{"compound": "alpha-Sr3(PO4)2", "method": "r2SCAN+rVV10", "static dielectric constant κ": 15}
{"compound": "Ca2(CN2)F2", "space_group": "P-3m1", "method": "HSE06", "static dielectric constant κ": 8}
{"compound": "Be(OH)F", "space_group": "Cc", "method": "r2SCAN", "static dielectric constant κ": 4}
{"compound": "Pb2GeS4", "space_group": "P21", "method": "r2SCAN+rVV10", "static dielectric constant κ": 33}
{"compound": "LiBeBr3", "space_group": "C2221", "method": "r2SCAN+rVV10", "static dielectric constant κ": 5}
{"compound": "CsCdScSe3", "space_group": "Cmcm", "method": "r2SCAN+rVV10", "static dielectric constant κ": 18}
{"compound": "BaLa2MgO5", "space_group": "I4/mcm", "method": "r2SCAN", "static dielectric constant κ": 32}
{"compound": "LiBiSe2", "space_group": "P3m1", "method": "r2SCAN", "static dielectric constant κ": 41}
{"compound": "beta-Li2SO4", "method": "r2SCAN+rVV10", "static dielectric constant κ": 4}
{"compound": "Be2ThB2O7", "space_group": "Pmn21", "method": "r2SCAN", "static dielectric constant κ": 23}
{"compound": "Sb3O3(BO3)", "space_group": "P63/m", "method": "r2SCAN", "static dielectric constant κ": 11}
{"compound": "LuAlF6", "space_group": "C2/m", "method": "r2SCAN", "static dielectric constant κ": 5}
{"compound": "BaMgScF7", "space_group": "Amm2", "method": "r2SCAN", "static dielectric constant κ": 11}
{"compound": "SnOsS", "space_group": "Pmn21", "method": "PBEsol", "static dielectric constant κ": 32}
{"compound": "Bi(TeO3)F", "space_group": "P21/c", "method": "r2SCAN+D4", "static dielectric constant κ": 20}
{"compound": "Pb(SCN)2", "space_group": "C2/c", "method": "r2SCAN", "static dielectric constant κ": 25}
{"compound": "CsTaF6", "space_group": "R-3", "method": "r2SCAN+rVV10", "static dielectric constant κ": 5}
{"compound": "Ca3Ga2N4", "space_group": "C2/c", "method": "r2SCAN", "static dielectric constant κ": 19}
{"compound": "Cs4BaI6", "space_group": "C2/m", "method": "r2SCAN+rVV10", "static dielectric constant κ": 5}
{"compound": "CuC4N3", "space_group": "Pmn21", "method": "r2SCAN+D4", "static dielectric constant κ": 4}
{"compound": "Cs3TlF6", "space_group": "P21/c", "method": "r2SCAN", "static dielectric constant κ": 8}
{"compound": "SrRe2O8", "space_group": "P-3", "method": "r2SCAN", "static dielectric constant κ": 5}
{"compound": "berlinite (AlPO4)", "method": "r2SCAN+rVV10", "static dielectric constant κ": 5, "observed": "static permittivity = 4.62 (berlinite, single crystal, along c, constant stress)"}
{"compound": "BiThO3(IO3)", "space_group": "Pbca", "method": "r2SCAN+D4", "static dielectric constant κ": 30}